With DFT-PBEsol, we obtain for the band of the skeletal bend at CH bonded to two C and Ir (mixed with the skeletal bend at Ir bonded to four C and O; the 3rd highest in wavenumber of 4 such; one mode per cell) at the reacting site after the step O-H* + Ir(MeCp)(chd) → O-Ir(chd)* + MeCpH (chd = 1,3-cyclohexadiene) on α-cristobalite SiO2(101) with 4.9 single silanols per nm² (1.6 nm² cell) (remark: such values missed their lab check in r2SCAN+rVV10; the product may have lower forms) a vibrational frequency in the harmonic approximation of 498 cm⁻¹.